PBE0-D3(BJ) gives gaseous Ru(CO)4 a permanent electric dipole moment of 0.98 D.